## AcBi3S6 (P21/m, monoclinic)
r2SCAN+rVV10 with HSE06 band edges results
Fermi-level limit for hole doping measured upward from the top of the valence band: 0.71 eV
E_C − E_F at the n-type dopability limit: 0.24 eV

## Sr3BiO6(001) surface (P21/c, monoclinic), half a layer of O termination above O and SrBi
r²SCAN results
work function Φ: 5.08 eV

## Sr7Zr(BO3)6 (R-3, rhombohedral), oxygen self-interstitial, growth conditions most conducive to defect formation
r2SCAN with HSE06 band edges results
remark: further charges may be stable
energy of defect formation with the Fermi level at the gap centre: 1.30 eV

## BaZrO3 (I4/mcm), Nb on Zr's site
HSE results
(+/0) defect level above the top of the valence band: 3.90 eV
donor ionization energy (+/0): 0.80 eV
acceptor ionization energy (0/-): 4.32 eV
(0/-) defect level below the bottom of the conduction band: 0.38 eV

## Sr2ScGaS5 (Cmc21, orthorhombic), silicon-on-gallium substitution
HSE results
(+/0) defect level above the top of the valence band: 2.46 eV
donor ionization energy (+/0): 0.47 eV

## MgScGaO4 (Imma, orthorhombic), hydrogen at an interstitial site
r2SCAN with HSE06 band edges results
(+/-) defect level above the top of the valence band: 4.17 eV
(+/-) defect level below the bottom of the conduction band: 0.61 eV

## Ti3Si (P42/n), (110) surface, ending in 2 Ti over Si
r²SCAN results
E_surf: 1.95 J/m^2

## ordered CdGe0.5Si0.5As2 (I-4, tetragonal), arsenic vacancy defect
r2SCAN+rVV10 with HSE06 band edges results
ZPL of the conduction-band-to-defect transition (initial charge state +1): 0.59 eV
structural relaxation energy after a defect of charge +1 captures an electron: 0.41 eV

## chalcopyrite CdSnAs2, hydrogen at an interstitial site
r2SCAN+rVV10 with HSE06 band edges results
(+/0) defect level above the top of the valence band: 0.27 eV
donor ionization energy (+/0): 0.00 eV

## chalcopyrite ZnGeP2 (I-42d), (101) surface, ending in half a plane of P over Zn, P and Ge, from the bulk band edges
r²SCAN results
IP: 4.94 eV

## ordered AgInSe1.5S0.5 (C2, monoclinic), self-trapped hole polaron
r2SCAN+rVV10 results
remark: no self-trapped carrier was found
trapping energy: 0.00 eV

## 1T-PtS2, nitrogen-on-sulfur substitution, growth conditions most conducive to defect formation
r2SCAN+rVV10 with HSE06 band edges results
charge-state +1 formation energy (E_F at the VB maximum): 4.44 eV
charge-state 0 formation energy (E_F at the VB maximum): 3.75 eV
charge-state -1 formation energy (E_F at the VB maximum): 4.56 eV

## BaCu2GeS4 (P3121, trigonal), cobalt-on-copper substitution, growth conditions most conducive to defect formation
r2SCAN with HSE06 band edges results
remark: further charges may be stable
charge-state +1 formation energy (E_F at the VB maximum): -0.36 eV
charge-state 0 formation energy (E_F at the VB maximum): 0.58 eV
charge-state -1 formation energy (E_F at the VB maximum): 2.87 eV
charge-state -2 formation energy (E_F at the VB maximum): 5.79 eV

## zinc-blende ZnS (F-43m, cubic), argon interstitial migration, charge state 0
HSE results
remark: The lowest form's or the saddle's largest moves, in the smaller cell and then in HSE06, add up to over 0.8 Å, so HSE06's value is less sure
E_mig for 3D diffusion: 0.07 eV

## BiCuO2 (P21/m), interstitial H
DD-RSH-CAM results
(+/-) defect level above the top of the valence band: 2.29 eV
(+/-) defect level below the bottom of the conduction band: 0.18 eV

## rock-salt MgO, carbon interstitial migration, charge state 0, unpaired electrons: 2
HSE results
remark: this method missed its lab check
barrier to long-range migration in 3D: 3.12 eV

## Tb3ONSe2 (C2/m), F on O's site
r2SCAN with HSE06 band edges results
remark: 4f levels left out
(+/0) defect level above the top of the valence band: 2.88 eV
donor ionization energy (+/0): 0.06 eV

## BaAg2SnSe4 (I222, orthorhombic), potassium-on-barium substitution, growth conditions most conducive to defect formation
r2SCAN+rVV10 with HSE06 band edges results
remark: Its formation energy is below zero at every Fermi level, so either the crystal takes up this defect in bulk, or a competing phase that would limit it isn't listed
charge-state 0 formation energy (E_F at the VB maximum): -0.28 eV
charge-state -1 formation energy (E_F at the VB maximum): -0.25 eV

## ordered Mg0.5Zn0.5Se0.5S0.5 (R3m, rhombohedral), magnesium vacancy defect
r2SCAN with HSE06 band edges results
ZPL of the conduction-band-to-defect transition (initial charge state -1): 1.57 eV
structural relaxation energy after a defect of charge -1 captures an electron: 0.57 eV
mean phonon energy E_ph for capture of an electron by the -1 charge state: 22 meV
lower-bound Huang-Rhys factor for capture of an electron by the defect with charge -1: 25.8
classical CC-diagram barrier to nonradiative electron trapping by a defect of charge -1: 0.44 eV
PL band maximum ħω_max for radiative capture of a CBM electron in charge state -1: 1.01 eV

## scheelite-type KTcO4 (I41/a), F on O's site, in the growth that favours it most
r2SCAN with HSE06 band edges results
charge-state +1 formation energy (E_F at the VB maximum): -1.78 eV
charge-state 0 formation energy (E_F at the VB maximum): 1.23 eV

## cubic FeSe2, sulfur-on-selenium substitution
r2SCAN with HSE06 band edges results
(+/0) defect level above the top of the valence band: 1.21 eV
donor ionization energy (+/0): 0.38 eV

## orthorhombic Sb2Se3, carbon-on-antimony substitution, 4c position, (x, y, z) = (0.36, 0.25, 0.96)
r2SCAN+rVV10 with HSE06 band edges results
zero-phonon energy for hole capture at a centre of charge -1: 1.25 eV
Franck-Condon shift d_FC for capture of a hole by a center of charge -1: 0.27 eV
mean phonon energy of the q → q + 1 hole-capture transition with q = -1: 30 meV
lower-bound Huang-Rhys factor for capture of a hole by the defect with charge -1: 9.2
classical energy barrier for hole capture by multiphonon emission at charge -1: 0.89 eV
peak photon energy emitted if hole capture by the -1 charge state is radiative: 0.98 eV

## fluorite-type AuIn2(100) surface, half a layer of Au termination above 2 In
r²SCAN results
out-of-plane displacement of outer gold atoms (positive away from the slab centre): -0.63 Å

## Ba4YCo3O12(100) surface (C2/m, monoclinic), O termination above Ba
r²SCAN results
half the trace of the surface stress tensor (tensile positive): 0.8 N/m